Formula; Symmetry; System; Method; Specific surface energy [J/m2]
cubic Ag12Au17; I-43m; (2 1 1) facet; r2SCAN; 0.9
tetragonal PrNd3; I4/mmm; (1 0 0) facet; r2SCAN; 0.8
Ca3LaNi2Co2N4; P-4; (111) surface; r2SCAN; 1.4
SbBr; P21/m; (100) surface; r2SCAN+rVV10; 0.2